Simulation summary

crystal & symmetry & case & theory & remark & substitution energy [eV] \\
\hline
PtPd9Sn2 & #123 & Si dopant on a Sn site, 1 out of 8 & r2SCAN meta-GGA & - & 0.4 \\
NiAs-type SnCu & - & Mo dopant on a Sn site, 1 out of 16 & r2SCAN meta-GGA & - & 2.6 \\
AgGaO2 & Pna21 & Pb substituting for Ga, 1 in 8 & DFT-LDA & doubtful: it includes the strain energy of another functional's geometry & 3.1 \\
Ta6MoC7 & #12 & vanadium dopant on a Ta site (site 1 of 3), 1 out of 18 & DFT (PBEsol) & - & 0.5 \\
MgCd3Se3Te & P3m1 & Cl substituting for Se (site 3 of 3), 1 in 12 & DFT (PBEsol) & - & 0.5 \\
SrPt6Ga4 & P-6m2 & Pb substituting for Ga (9-fold site), 1 in 12 & HSE06 hybrid DFT & doubtful: it includes the strain energy of another functional's geometry & 2.4 \\
tetragonal perovskite SrHfO3 & - & Lu dopant on a Hf site, 1 out of 6 & HSE06 hybrid DFT & - & 3.9 \\
Co7Al & Fm-3m & Ir substituting for Co (next to 12 Co), 1 in 28 & PET-OMat-S (machine-learned potential) & - & -0.1 \\
β-Y2Si2O7 & #12 & Ti dopant on a Si site, 1 out of 6 & r2SCAN meta-GGA & - & -0.4 \\
Ga6N2PAs3 & #1 & S dopant on a N site (site 2 of 2), 1 out of 4 & HSE06 hybrid DFT & - & -1.1 \\
Heusler MnRh2Al & - & Ni dopant on a Mn site, 1 out of 8 & PET-OMat-S (machine-learned potential) & - & 0.9 \\
SrV3O7 & Pmmn & Fe substituting for V (10-fold site), 1 in 12 & DFT (PBEsol) & - & 3.6 \\
SrMg6Zn4 & #187 & Al dopant on a Mg site (12-fold site), 1 out of 18 & HSE06 hybrid DFT & - & 0.0 \\
GaAl3Sb4 & #156 & Ge dopant on a Ga site, 1 out of 4 & LAK & doubtful: it includes the strain energy of another functional's geometry & 1.3 \\
Ba2IrO4 & #139 & Lu dopant on a Ba site, 1 out of 10 & r2SCAN meta-GGA & - & -1.1 \\
Pb7HgTe8 & #47 & Bi dopant on a Te site (site 1 of 5), 1 out of 16 & optB86b-vdW & doubtful: it includes the strain energy of another functional's geometry & 1.4 \\